Simulation summary

| compound | space group | system | method | remark | result |
|---|---|---|---|---|---|
| ZnP2 | Pna21 | substitutional Sn impurity at the P site (Sn_P) (site 1 of 2), substituted fraction x = 1/16 | PBEsol | doubtful | total magnetic moment per cell 0.090 Bohr magnetons; highest spin moment of any atom 0.013 Bohr magnetons |
| Ni3HfGe2 | P63/mmc | neutral Hf-on-Ni antisite (Hf_Ni) (14-fold site), supercell size: 36 atoms | HSE06 | - | mean density of states in a window of roughly ±0.4 eV centred on E_F 0.392 states/eV per atom |
| CrOCl | Pmmn | sheet, 1 layer | r2SCAN+rVV10 | - | nearest-neighbor distance averaged over all atoms 2.092 angstrom; thickness between the outermost atoms 5.074 angstrom; a-axis length 3.180 angstrom; lattice constant b 3.858 angstrom |
| ZnMg5O6 | P4/mmm | substitutional Cd impurity at the Zn site (Cd_Zn), substituted fraction x = 1/4 | DSH | - | calculated width of the largest electronic gap close to E_F 5.875 eV; calculated electronic gap between occupied and empty levels 5.875 eV |
| ZrHf3CN2 | R3m | - | MACE-MPA-0 (machine-learned potential) | - | mean atomic volume 14 Å³/atom |
| In3AgTi12 | P4/mmm | substitutional Pb impurity at the In site (Pb_In) (site 2 of 2), substituted fraction x = 1/6 | vdW-DF-C09 | doubtful: it includes the strain energy of another functional's geometry | substitution energy 0.3 eV |
| Zr6SnBi2 | P-62m | - | MACE-MPA-0 (machine-learned potential) | - | G_Hill 47.14 GPa; polycrystalline Young's modulus (Hill) 122.5 GPa; elastic stiffness coefficient c11 160.4 GPa; elastic stiffness coefficient c12 80.14 GPa; elastic stiffness coefficient c13 75.83 GPa; elastic stiffness coefficient c33 136.7 GPa |
| ordered HfS0.2Se1.8 | P3m1 | neutral Se-site vacancy (V_Se) (site 3 of 9), supercell size: 45 atoms | r2SCAN+D3(BJ) | - | average nearest-neighbor outward relaxation at the defect site 0.324 angstrom; largest atomic shift in the host crystal 0.347 angstrom |
| ordered HfS1.2Se0.8 | C2/m | ultrathin sheet, layer count 2 | r2SCAN+D3(BJ) | - | VBM depth below vacuum 6.2 eV |
| Y6Co2Zn | Immm | Hf substituting for Y (13-fold site), 1 in 24 | PBEsol | - | substitution energy 0.3 eV |
| Cd6MgSe3Te4 | R3m | substitutional In impurity at the Cd site (In_Cd) (site 5 of 6), substituted fraction x = 1/18 | SevenNet-0 (machine-learned potential) | - | substitution energy 0.2 eV |
| TaPt2 | Pnma | - | EAM (force field) | doubtful: it relaxed to a cell whose proportions differ from the given one's by over 8% | bulk elastic modulus 173 GPa |
| ordered Ta0.5Nb0.5W0.5Mo0.5 | - | slab cut parallel to the (110) plane, film thickness ~9 Å | r2SCAN | - | mean density of states in a window of roughly ±0.2 eV centred on E_F 0.811 states/eV per atom |
| HgTl | Pm-3m | (110) surface, 13.3 Å film | PBEsol | - | E_surf 0.3 J/m2 |
| ordered ZrIrCuAl0.25Ga0.75 | P-43m | - | r2SCAN | - | D_calc 10.84 g/cc; nearest-neighbor distance averaged over all atoms 2.713 angstrom; a-axis length 6.289 angstrom; mean Al–neighbor distance (8 nearest neighbors) 2.707 angstrom; mean Ga–neighbor distance (8 nearest neighbors) 2.729 angstrom |
| AgK2Cs3Sb2 | R-3m | substitutional Cd impurity at the Ag site (Cd_Ag), substituted fraction x = 1/4 | r2SCAN | - | a-axis length 6.307 angstrom; lattice parameter c 29.59 angstrom; mean dopant-site bond length (CN = 2) 2.728 angstrom; change in cell volume per atom 1.515 % |
| Co2Pd3Ni | P3m1 | - | PBEsol | - | transverse wave speed c_T in a polycrystalline solid 2.624 km s⁻¹; elastic Debye temperature θ_D 376.2 K |
| (11-20)-oriented Ag2CaSe2 surface | P-3m1 | 6.4 Å thick layer | r2SCAN | - | calculated minimum direct band gap 1.399 eV |
| Pd3AuBi2Sb6 | R-3 | (0001) surface, 11.1 Å film | r2SCAN | - | nearest-neighbor distance averaged over all atoms 2.716 angstrom; separation of the film's two opposite outermost atomic planes 10.93 angstrom; separation of the closest pair of atoms 2.644 angstrom |
| (11-20)-oriented Ga5N2P2Sb surface | R3m | 3.6 Å thick layer | HSE06 | doubtful: this k-mesh is coarse for a metal | electron affinity (EA) 3.2 eV |
| Sb2S2Te | R3m | substitutional Bi impurity at the Sb site (Bi_Sb) (next to 3 S and 3 Te), substituted fraction x = 1/14 | HSE06+D3(BJ) | doubtful: it includes the strain energy of another functional's geometry | substitution energy -0.3 eV |
| Zn7S5Te2 | P1 | Sb substituting for S (site 3 of 5), 1 in 10 | mBEEF | doubtful: it includes the strain energy of another functional's geometry | substitution energy 2.9 eV |
| Al2GaAs3 | P3m1 | - | optB88-vdW | - | calculated width of the largest electronic gap close to E_F 1.169 eV; calculated electronic gap between occupied and empty levels 1.169 eV |
| ordered In0.875Ga0.125Se0.875S0.125 | Pm | neutral Se-site vacancy (V_Se) (site 2 of 7), 32-atom supercell, elemental reference states | r2SCAN | doubtful: it includes the strain energy of another functional's geometry | formation energy E_f 2.5 eV |